DFT results

Q: What does DD-r2SCAN give for Fe on Ga's site in β-Ga2O3 (C2/m) (in its lowest form at each charge) (remark: the supercell may bias an open shell's anisotropy; not checked against measurements)?
A: The P_min (q = -1, EF at VBM), lowest principal value of the elastic dipole tensor Pij (P > 0 for expansion) is 5.1 eV, the median eigenvalue of Pij for q = -1 and EF = Ev (positive = lattice expansion) is 5.8 eV and the largest eigenvalue of the defect force-dipole tensor at charge -1, with the Fermi level at the valence band edge (positive when the defect expands the lattice) is 8.7 eV.

Task: estimate the PBEsol result for H in an interstitial position in germanium (in the most stable geometry along its diffusion pathway) (remark: the same calculation in r2SCAN missed its lab check).
Answer: P_min (q = +1, EF at VBM), lowest principal value of the elastic dipole tensor Pij (P > 0 for expansion) 4.3 eV, median eigenvalue of Pij for q = +1 and EF = Ev (positive = lattice expansion) 4.3 eV and largest eigenvalue of the defect force-dipole tensor at charge +1, with the Fermi level at the valence band edge (positive when the defect expands the lattice) 7.9 eV

Task: estimate the DD-r2SCAN result for a substitutional Be impurity at the Al site in aluminum nitride (most favourable atomic arrangement for each defect charge) (remark: not checked against measurements).
Answer: P_min (q = -1, EF at VBM), lowest principal value of the elastic dipole tensor Pij (P > 0 for expansion) -10.9 eV, median eigenvalue of Pij for q = -1 and EF = Ev (positive = lattice expansion) -1.7 eV and largest eigenvalue of the defect force-dipole tensor at charge -1, with the Fermi level at the valence band edge (positive when the defect expands the lattice) -1.7 eV

Q: What does DD-r2SCAN give for a substitutional Au impurity at the Si site in 4H-silicon carbide (most favourable atomic arrangement for each defect charge) (remark: not checked against measurements)?
A: The P_min (q = -1, EF at VBM), lowest principal value of the elastic dipole tensor Pij (P > 0 for expansion) is 9.3 eV, the median eigenvalue of Pij for q = -1 and EF = Ev (positive = lattice expansion) is 9.3 eV and the largest eigenvalue of the defect force-dipole tensor at charge -1, with the Fermi level at the valence band edge (positive when the defect expands the lattice) is 23.2 eV.

Task: estimate the HSE06 result for a N vacancy defect in gallium(III) nitride (most favourable atomic arrangement for each defect charge) (remark: not checked against measurements).
Answer: lowest eigenvalue of the elastic dipole tensor in charge state 0 (positive for lattice expansion) -6.1 eV, second-largest principal component of the elastic dipole tensor for charge state 0 (positive if the defect expands the lattice) -3.8 eV and maximum eigenvalue of the elastic dipole tensor Pij for q = 0 (positive = expansive) 4.4 eV

Q: What does DD-r2SCAN give for a substitutional In dopant paired with H in an interstitial position in silicon (most favourable atomic arrangement for each defect charge)?
A: The lowest eigenvalue of the elastic dipole tensor in charge state 0 (positive for lattice expansion) is 10.1 eV, the second-largest principal component of the elastic dipole tensor for charge state 0 (positive if the defect expands the lattice) is 11.8 eV and the maximum eigenvalue of the elastic dipole tensor Pij for q = 0 (positive = expansive) is 12.7 eV.

Task: estimate the HSE06 result for a substitutional Ca impurity at the Hf site in monoclinic hafnium dioxide (most favourable atomic arrangement for each defect charge) (remark: a doubtful state; not checked against measurements).
Answer: lowest eigenvalue of the elastic dipole tensor in charge state 0 (positive for lattice expansion) 0.7 eV, second-largest principal component of the elastic dipole tensor for charge state 0 (positive if the defect expands the lattice) 9.6 eV and maximum eigenvalue of the elastic dipole tensor Pij for q = 0 (positive = expansive) 16.8 eV

Q: What does HSE06 give for a substitutional Pd impurity at the Zr site in m-zirconium oxide (most favourable atomic arrangement for each defect charge) (remark: the supercell may bias an open shell's anisotropy; not checked against measurements)?
A: The P_min (q = -1, EF at VBM), lowest principal value of the elastic dipole tensor Pij (P > 0 for expansion) is -2.5 eV, the median eigenvalue of Pij for q = -1 and EF = Ev (positive = lattice expansion) is 2.4 eV and the largest eigenvalue of the defect force-dipole tensor at charge -1, with the Fermi level at the valence band edge (positive when the defect expands the lattice) is 6.7 eV.

Q: What does DD-r2SCAN give for a substitutional Zr impurity at the Al site in α-aluminium oxide (most favourable atomic arrangement for each defect charge) (remark: the supercell may bias an open shell's anisotropy; not checked against measurements)?
A: The P_min (q = -1, EF at VBM), lowest principal value of the elastic dipole tensor Pij (P > 0 for expansion) is 15.3 eV, the median eigenvalue of Pij for q = -1 and EF = Ev (positive = lattice expansion) is 30.5 eV and the largest eigenvalue of the defect force-dipole tensor at charge -1, with the Fermi level at the valence band edge (positive when the defect expands the lattice) is 30.5 eV.

Task: estimate the r2SCAN result for a substitutional Al impurity at the Zn site paired with an In vacancy defect in IGZO (P2/m, #10) (cation-ordered cell, minimum-energy defect configuration for every charge state) (remark: not checked against measurements).
Answer: P_min (q = -2, EF at VBM), lowest principal value of the elastic dipole tensor Pij (P > 0 for expansion) -8.5 eV, median eigenvalue of Pij for q = -2 and EF = Ev (positive = lattice expansion) -5.0 eV and largest eigenvalue of the defect force-dipole tensor at charge -2, with the Fermi level at the valence band edge (positive when the defect expands the lattice) -4.8 eV

Q: What does HSE06 give for interstitial H in wurtzite BeO (P63mc) (in its lowest form at each charge) (remark: not checked against measurements)?
A: The P_min (q = -1, EF at VBM), lowest principal value of the elastic dipole tensor Pij (P > 0 for expansion) is 8.4 eV, the median eigenvalue of Pij for q = -1 and EF = Ev (positive = lattice expansion) is 10.0 eV and the largest eigenvalue of the defect force-dipole tensor at charge -1, with the Fermi level at the valence band edge (positive when the defect expands the lattice) is 10.0 eV.

Q: What does r2SCAN give for W in an interstitial position in gallium(III) arsenide (most favourable atomic arrangement for each defect charge)?
A: The P_min (q = +1, EF at VBM), lowest principal value of the elastic dipole tensor Pij (P > 0 for expansion) is 3.7 eV, the median eigenvalue of Pij for q = +1 and EF = Ev (positive = lattice expansion) is 3.7 eV and the largest eigenvalue of the defect force-dipole tensor at charge +1, with the Fermi level at the valence band edge (positive when the defect expands the lattice) is 6.1 eV.